Computed values

crystal & case & theory & remark & Δγ$_{GB}$ (specific resistance change from the clean GB) [fΩ m²] & specific resistance (resistance × area) [fΩ m²] & mean reflection coefficient for electrons [%] & Landauer–Büttiker conductance per unit area [×10¹⁵ S/m²] \\
\hline
P substituting for Ru at the Σ3 (111)[1$\bar{1}$0] symmetric tilt grain boundary in CsCl-type RuAl & 6.49 at/nm² of solute & LAK + Landauer transport & the same calculation in r2SCAN missed its lab check on pure metals' clean boundaries; the functionals differ widely on the added resistance; may not be converged & 0.24 & 1.77 & 71.0 & 0.4015 \\